DFT results

At the DFT-PBE level, zirconium tin selenide (ZrSn2Se6) (space group C2/m) shows a calculated energy gap of 0.00 eV. At the DFT-PBEsol level, zinc-blende InP (space group F-43m) shows a calculated energy gap of 0.71 eV. Experimentally, it has a band gap of 1.35 eV (cubic (-43m)). According to RPBE, the (10-10) surface plane of thallium bismuth telluride (TlBiTe2) (space group R-3m) (film 4.0 angstroms in thickness) has a calculated energy gap of 0.00 eV. According to HSE06@PBE, a (0001)-oriented slab of gallium aluminum oxide (GaAlO3) (thickness ≈ 9 Å) has a calculated energy gap of 5.23 eV. According to HSE06@PBE, indium aluminum telluride (InAlTe2) (space group P-6m2) has a calculated energy gap of 1.00 eV. According to PBE+D3(BJ), a sheet of Sb6STe8 (space group C2/m) (1 layer) has a calculated energy gap of 0.64 eV. At the HSE06+D3(BJ) level, the (100) surface plane of bismuth vanadium oxide (BiVO4) (space group P4/nbm) (film 11.2 angstroms in thickness) shows a calculated energy gap of 2.80 eV. At the PBE+D3 level, Ge2SnSiO8 (space group P-1) shows a calculated energy gap of 1.24 eV. At the HSE06+D3(BJ) level, aluminum indium nitride (Al5InN6) (space group P31m) shows a calculated energy gap of 4.37 eV. According to HSE06@PBE, the (100) surface of In2SeS (space group Pmn21) (8.2 Å film) has a calculated energy gap of 2.04 eV. At the PBE0@PBE level, the (111) surface plane of Cs2SnI6 double perovskite (film 20.9 angstroms in thickness) shows a calculated energy gap of 1.84 eV. At the HSE06@PBE level, ilmenite-type LiNbO3 (space group R-3) shows a calculated energy gap of 5.84 eV. In the lab, LiNbO3 (R3c) shows an optical gap of 3.8 eV (single crystal, approximate, absorption edge at 330 nm).